Calculated properties

* FrAsH in C2/m, No. 12, (010) facet, slab thickness = 11.5 Å: PBEsol surface energy 0.3 J/m2
* RhGe₄ in P3₁21, No. 152, (10-10) facet, slab thickness = 8.9 Å: PET-OMat-S (machine-learned potential) surface energy 0.9 J/m2
* Fe₂Ge in I4/mmm, No. 139, (110) facet, slab thickness = 10.8 Å: PBEsol surface energy 1.2 J/m2
* SrBe₂N₂ in I4/mcm, No. 140, (100) facet, slab thickness = 11.2 Å: PET-OMat-S (machine-learned potential) surface energy 2.0 J/m2
* YRhNiB₂C in I-4m2, No. 119, (100) facet, slab thickness = 3.6 Å: PBEsol surface energy 2.3 J/m2
* Cu₃Ge in Pm-3m, No. 221, (311) facet, slab thickness = 5.5 Å: HSE06 (remark: doubtful: it includes the strain energy of another functional's geometry) surface energy 1.2 J/m2
* Sc₄PdNi₃ in R-3m, No. 166, (10-10) facet, slab thickness = 5.2 Å: HSE06 (remark: doubtful: it includes the strain energy of another functional's geometry) surface energy 1.5 J/m2
* Heusler MnPd₂Sn, (110) facet, slab thickness = 4.5 Å: HSE06 (remark: doubtful: it includes the strain energy of another functional's geometry) surface energy 1.0 J/m2
* wolframite-type ScNbO₄, (010) facet, slab thickness = 11.3 Å: r²SCAN+D3(BJ)-ATM (remark: doubtful: the cells may differ in a second way, such as a distortion that only some of them made, so their differences needn't come from the stated change) surface energy 1.1 J/m2
* Cs₄TlCl₅ in I4, No. 79, (110) facet, slab thickness = 22.7 Å: N12 (remark: doubtful: it includes the strain energy of another functional's geometry) surface energy 0.1 J/m2
* Mg₄Pd₂GaAl in P-6m2, No. 187, (11-20) facet, slab thickness = 4.4 Å: PET-OMAD-S (machine-learned potential) surface energy 1.0 J/m2
* Pt2NiCuAl6 in P3m1, (11-20) surface, 8.3 Å film: PBEsol surface energy 1.6 J/m2
* Ti₂PtNiAl₂ in P-6m2, No. 187, (11-20) facet, slab thickness = 8.7 Å: r2SCAN surface energy 2.0 J/m2
* Sc2SbSe in Pnma, (001) surface, 6.7 Å film: r2SCAN surface energy 1.3 J/m2
* hcp Al in P63/mmc, (10-11) surface, 10.9 Å film: r²SCAN+D3(BJ)-ATM surface energy 1.2 J/m2; vs lab value: Al (fcc, Fm-3m): mean surface energy 1.085 J/m² (polycrystal)
* Mg₄NiO₅ in C2/m, No. 12, (100) facet, slab thickness = 17.1 Å: PBEsol surface energy 3.1 J/m2
* Ga2AlP3 in C2, (100) surface, 11.6 Å film: PET-OMat-S (machine-learned potential) surface energy 0.8 J/m2
* BaNi₃P₂ in C2/m, No. 12, (100) facet, slab thickness = 13.2 Å: MS-B86bl (remark: doubtful: it includes the strain energy of another functional's geometry) surface energy 1.1 J/m2
* LaGa₃Al in I4mm, No. 107, (100) facet, slab thickness = 4.5 Å: PET-OMAD-S (machine-learned potential) surface energy 0.7 J/m2
* BeZnSe₂ in Pmn2₁, No. 31, (100) facet, slab thickness = 9.5 Å: HSEsol (remark: doubtful: it includes the strain energy of another functional's geometry) surface energy 0.5 J/m2
* PdBiTe in P2₁3, No. 198, (001) facet, slab thickness = 10.0 Å: r2SCAN surface energy 0.4 J/m2
* Sr4AuGa in P4/mmm, (110) surface, 8.2 Å film: PBEsol surface energy 0.5 J/m2
* GaAlP₂ in P2/m, No. 10, (001) facet, slab thickness = 6.5 Å: PBEsol surface energy 0.8 J/m2
* SrCo2N2 in I4/mcm, (100) surface, 12.0 Å film: SCAN+rVV10 (remark: doubtful: it includes the strain energy of another functional's geometry) surface energy 2.3 J/m2
* Sc₅Bi in Cmmm, No. 65, (100) facet, slab thickness = 8.9 Å: r2SCAN surface energy 1.1 J/m2
* CsHg₂InSe₄ in I222, No. 23, (100) facet, slab thickness = 13.7 Å: r2SCAN surface energy 0.3 J/m2
* Ni₅Ge in Cmme, No. 67, (110) facet, slab thickness = 4.0 Å: MACE-MPA-0 (machine-learned potential) surface energy 1.6 J/m2
* L21 TiCo₂Sn, (110) facet, slab thickness = 8.5 Å: SevenNet-l3i5 (machine-learned potential) surface energy 1.3 J/m2
* Fr₂AgAuCl₆ in I4/mmm, No. 139, (100) facet, slab thickness = 3.6 Å: r2SCAN surface energy 0.2 J/m2
* ScMo₂Al₄ in I4/mmm, No. 139, (101) facet, slab thickness = 8.2 Å: SG4 (remark: doubtful: it includes the strain energy of another functional's geometry) surface energy 2.0 J/m2
* BaGa₄ in I4/mmm, No. 139, (100) facet, slab thickness = 13.6 Å: r2SCAN surface energy 0.8 J/m2
* MgZr₆Bi₂ in P-62m, No. 189, (10-10) facet, slab thickness = 20.2 Å: PBEsol surface energy 1.5 J/m2